Crystal; Symmetry; Theory; Result
UBrCl₂; #63; r2SCAN+rVV10; "occupation n_6d per U atom 1.7; occupation n_5f per U atom 3.2; occupied U 5f band center relative to the valence band maximum -0.18 eV; occupation n_4p per Br atom 5.3; occupied Br 4p band center relative to the valence band maximum -3.75 eV; occupation n_3p per Cl atom 5.3"
BeCdGe₂P₄; #82; DFT (r2SCAN); "occupation n_4d per Cd atom 9.9; occupied Cd 4d band center relative to the valence band maximum -8.40 eV; occupation n_4s per Ge atom 1.3; occupied Ge 4s band center relative to the valence band maximum -9.77 eV; occupation n_4p per Ge atom 2.4; occupation n_3p per P atom 3.8"
Ca₃Au₃Sn₂; #63; DFT (r2SCAN); "occupation n_5d per Au atom 9.7; gold 5d band centre (filled states only, Fermi level at zero) -4.81 eV; occupation n_5s per Sn atom 1.7; tin 5s band centre (filled states only, Fermi level at zero) -7.44 eV; occupation n_5p per Sn atom 3.5; tin 5p band centre (filled states only, Fermi level at zero) -2.71 eV"
MgCoRhSn; #216; DFT (r2SCAN); "occupation n_3d per Co atom 8.0; cobalt 3d band centre (filled states only, Fermi level at zero) -1.85 eV; occupation n_4d per Rh atom 8.7; rhodium 4d band centre (filled states only, Fermi level at zero) -2.54 eV; occupation n_5s per Sn atom 1.4; tin 5s band centre (filled states only, Fermi level at zero) -8.54 eV"
Yb3Pd2Ga9; Immm; DFT (r2SCAN); "occupation n_4s per Ga atom 0.9; gallium 4s band centre (filled states only, Fermi level at zero) -6.91 eV; occupation n_4p per Ga atom 2.1; gallium 4p band centre (filled states only, Fermi level at zero) -3.37 eV"
Ba2Pd4AlSn; P-3m1; DFT (r2SCAN); "occupation n_5s per Sn atom 1.5; tin 5s band centre (filled states only, Fermi level at zero) -7.84 eV; occupation n_5p per Sn atom 3.1; tin 5p band centre (filled states only, Fermi level at zero) -2.84 eV"
Ca₈AsP₃I₄; #166; r2SCAN+rVV10; "occupation n_4s per As atom 1.8; occupied As 4s band center relative to the valence band maximum -8.93 eV; occupation n_4p per As atom 5.0; occupied As 4p band center relative to the valence band maximum -0.69 eV; occupation n_3p per P atom 5.0; occupied P 3p band center relative to the valence band maximum -0.81 eV"
GdRh₃B₂; #191; DFT (r2SCAN); "occupation n_2p per B atom 2.4; boron 2p band centre (filled states only, Fermi level at zero) -4.42 eV"
Ca₃In₂As₄; #15; r2SCAN+rVV10; "occupation n_5s per In atom 1.0; occupied In 5s band center relative to the valence band maximum -6.72 eV; occupation n_5p per In atom 1.9; occupation n_4s per As atom 1.6; occupied As 4s band center relative to the valence band maximum -10.55 eV; occupation n_4p per As atom 4.4"
Ra2IBrF2; P4mm; r2SCAN+rVV10; "occupation n_5p per I atom 5.7; occupied I 5p band center relative to the valence band maximum -0.64 eV; occupation n_4p per Br atom 5.8; occupied Br 4p band center relative to the valence band maximum -0.89 eV; occupation n_2p per F atom 5.8; occupied F 2p band center relative to the valence band maximum -3.03 eV"
ZnC₄N₂S₄O₈F₁₂; #14; r2SCAN+rVV10; "occupation n_3d per Zn atom 10; occupied Zn 3d band center relative to the valence band maximum -3.87 eV; occupation n_2p per C atom 1.5; occupied C 2p band center relative to the valence band maximum -7.81 eV; occupation n_2p per N atom 4.0; occupied N 2p band center relative to the valence band maximum -2.22 eV"
La(SH)3; P63/m; DFT (r2SCAN); "occupation n_5d per La atom 1.7; occupation n_4f per La atom 0.2; occupied La 4f band center relative to the valence band maximum -1.53 eV; occupation n_1s per H atom 0.5; occupied H 1s band center relative to the valence band maximum -5.03 eV; occupation n_3p per S atom 4.6"
Ti₄VPd; #12; DFT (r2SCAN); "occupation n_3d per Ti atom 2.9; titanium 3d band centre (filled states only, Fermi level at zero) -1.30 eV; occupation n_3d per V atom 3.9; vanadium 3d band centre (filled states only, Fermi level at zero) -1.66 eV; occupation n_4d per Pd atom 9.2; palladium 4d band centre (filled states only, Fermi level at zero) -4.01 eV"
La₅Ir₂Sn; #140; DFT (r2SCAN); "occupation n_5d per La atom 2.1; lanthanum 5d band centre (filled states only, Fermi level at zero) -2.03 eV; occupation n_4f per La atom 0.2; lanthanum 4f band centre (filled states only, Fermi level at zero) -1.74 eV; occupation n_5d per Ir atom 8.0; iridium 5d band centre (filled states only, Fermi level at zero) -2.62 eV"
Rb₂Ge₂Se₅; #15; r2SCAN+rVV10; "occupation n_4p per Rb atom 6.0; occupied Rb 4p band center relative to the valence band maximum -10.33 eV; occupation n_4s per Ge atom 1.3; occupied Ge 4s band center relative to the valence band maximum -9.54 eV; occupation n_4p per Ge atom 2.3; occupation n_4p per Se atom 4.6"
Rh5Si3; Pbam; DFT (r2SCAN); "occupation n_4d per Rh atom 8.4; rhodium 4d band centre (filled states only, Fermi level at zero) -3.19 eV; occupation n_3p per Si atom 2.6; silicon 3p band centre (filled states only, Fermi level at zero) -4.85 eV"